Computed values

PBE gives AuAg [R-3m] a lattice constant a of 2.930 Å, a lattice constant c of 14.49 Å, a density of 14.10 g/cm³, a mean distance to the nearest neighbour of 2.930 Å and a shortest distance between two atoms of 2.930 Å.
PBE gives P substituting for Ge (site 1 of 6) in Ge3Si2 [R3m] (16.7% P) a computed gap between filled and empty levels of 0.000 eV.
PBE predicts that a Ge_i^× center in TiGeSb [P4/nmm] (24-atom simulation cell, with respect to the elemental phases) (remark: doubtful: it includes the strain energy of another functional's geometry) has a formation energy of 4.4 eV.
PBEsol gives the (11-20) surface plane of Ga2NP [R3m] (3.5-Å-thick slab) a surface energy of 0.5 J/m2.
RPBE gives a N_O center in O'3-sodium nickel oxide [C2/m] (N doping level: 12.5%) a density of states within about 0.4 eV of the Fermi level of 0.336 states/eV per atom, a spin polarisation near the Fermi level of 88.39 %, a net spin moment of the cell of 2.991 μB and a largest spin moment on one atom of 0.740 μB.
PBE gives Fe2GaN3 [Imm2] a formation energy of 0.0 eV/atom.
revPBE+D3(BJ) gives a neutral Ge vacancy in Pb3C2Ge [P3m1] (24-atom cell) a density of states within about 0.4 eV of the Fermi level of 0.225 states/eV per atom.
PBEsol predicts that ordered Zr0.75Ti0.25N [P4/mmm] (with +0.75% equibiaxial strain applied parallel to (001)) has a density of states within about 0.4 eV of the Fermi level of 0.392 states/eV per atom.
PBE predicts that a Si_Hf^× center (site 1 of 2) in Hf2SnSiO8 [Cmm2] (24-atom supercell) has a computed widest gap near the Fermi level of 2.018 eV and a computed gap between filled and empty levels of 2.018 eV.
LDA gives a Sb_Si center in willemite-II silicon nitride (on 1 of 12 sublattice sites) (remark: doubtful) a net spin moment of the cell of 0.153 μB and a largest spin moment on one atom of 0.018 μB.
PBE gives the (11-20) surface of PbSnSSe [R3m] (4.2 Å film) (remark: doubtful: it includes the strain energy of another functional's geometry) a surface energy of 0.1 J/m2.
PBEsol predicts that Mg2Pt2TiMnO8 [C2/m] (remark: doubtful: the cell and its end members may not have kept one structure) has an energy of mixing from MgPtTiO4 and MgPtMnO4 in the Imma structure of -27.66 meV/atom.
LDA predicts that CsTiBr3 [P63/mmc] has a density of states within about 0.4 eV of the Fermi level of 0.564 states/eV per atom, a spin polarisation near the Fermi level of 62.12 % and a largest spin moment on one atom of 0.982 μB.
PET-OMat-S (machine-learned potential) predicts that Cd2Zn6SeS5Te2 [Cmm2] has a volume of 24 Å³/atom.
PBEsol gives a Nb_Ti^× center in TiTaNbC3 [Imm2] (30-atom simulation cell, with respect to the elemental phases) a formation energy of 0.8 eV.
r²SCAN predicts that the (11-20) surface plane of ordered PbTe0.5S0.5 [R-3m] (10.9-Å-thick slab) has a mean distance to the nearest neighbour of 2.914 Å, a distance between the film's outermost nuclei of 9.162 Å and a shortest distance between two atoms of 2.797 Å.